{"formula": "LaZn3Si", "sg": "I4mm", "case": "(110) surface", "xc": "GGA-PBEsol", "γ_surf [J/m^2]": 1.32}
{"formula": "rhombohedral NaTlO2", "sg": "R-3m", "xc": "HSE", "calculated E_g (direct) [eV]": 1.95}
{"formula": "trigonal Sc2MoO6", "sg": "P321", "xc": "r2SCAN+U", "ρ_calc [g cm⁻³]": 4.47, "ΔE vs. competing phases [meV per atom]": 30}
{"formula": "cubic ordered Ga0.75Al0.25Sb", "sg": "P-43m", "xc": "r2SCAN+rVV10", "net spin moment [μ_B/atom]": 0.00}